Calculated properties

Within r²SCAN, Sc₂InS (space group P6₃/mmc, No. 194) (spin-orbit: if heavy) is found to have an ω_log (r2SCAN, with any SOC correction) of 13.8 meV and a r2SCAN λ⟨ω²⟩ with spin-orbit correction where applied of 147 meV².
Within r²SCAN, LaCu₂Ga₂ (space group I4/mmm, No. 139) (spin-orbit: if heavy) is found to have an ω_log (r2SCAN, with any SOC correction) of 7.8 meV, an intrinsic London penetration depth of 49 nm, a ξ0 (clean limit, r2SCAN + any SOC correction) of 165 nm, a spread of the SC gap Δ(k) over the FS (r2SCAN, incl. any SOC correction) of 29 % and a r2SCAN λ⟨ω²⟩ with spin-orbit correction where applied of 112 meV².
Ti₄ON (space group Fdd2, No. 43) (spin-orbit: if heavy) was studied in r²SCAN, where its ω_log (r2SCAN, with any SOC correction) equals 28.3 meV, its London magnetic penetration depth of the defect-free crystal (r2SCAN plus any SOC correction) equals 75 nm, its ξ0 (clean limit, r2SCAN + any SOC correction) equals 457 nm and its r2SCAN λ⟨ω²⟩ with spin-orbit correction where applied equals 535 meV².
Within r²SCAN, Zr₂Nb₂C₃ (space group R3̄m, No. 166) (spin-orbit: if heavy) is found to have an ω_log (r2SCAN, with any SOC correction) of 34.8 meV, a r2SCAN λ⟨ω²⟩ with spin-orbit correction where applied of 702 meV² and a depairing current density Jd of the defect-free crystal of 0.00 MA/cm².